The reaction O-H* + HfCp(NMe2)3 → O-Hf(C5H5)(NMe2)2* + HNMe2 (HfCp(NMe2)3 = (cyclopentadienyl)tris(dimethylamido)hafnium) at a full inhibitor layer of pivalic acid (bound by tBuCOOH + OH* → C5H9O2* + H2O; 2.8 per nm²) on amorphous SiO2 with 4.1 OH per nm² (1.45 nm² cell) was studied in ωB97M-V//r²SCAN+rVV10 (remark: not checked against measurements; a spectator ligand has slipped on or left its metal; one patch of a glass that a learned potential made; the slab has a lower form), where its saddle-point energy relative to the isolated reactants equals 0.24 eV, its reaction barrier from the adsorbed state equals 1.31 eV, its ΔE‡ shift of the TS level by the inhibitor (inhibited − uninhibited, best site on each) equals 1.95 eV, its ΔEr for forming the adsorbed products from the non-interacting reactants equals -0.14 eV and its ΔE_rxn (separated reactants → separated products) equals -0.22 eV.
Within optB88-vdW//r²SCAN+rVV10, the reaction N-H* + MoO2Cl2 → N-MoO2Cl* + HCl at a full inhibitor layer of 1,2-ethanedithiol (bound by ethanedithiol + NH2* → C2H5S2* + NH3; 3.4 per nm²) on a-Si3N4 with 4.3 NH2/nm² and 4.3 NH/nm² (1.16 nm² of surface per supercell) (remark: not checked against measurements; its edge-sharing tetrahedra may be unusually reactive; one patch of a glass that a learned potential made; the reference layer relaxed to a lower form; the slab has a lower form) is found to have a saddle-point energy relative to the isolated reactants of 0.62 eV, a reaction barrier from the adsorbed state of 1.32 eV, a ΔEr for forming the adsorbed products from the non-interacting reactants of 0.26 eV and a ΔE_rxn (separated reactants → separated products) of 0.34 eV.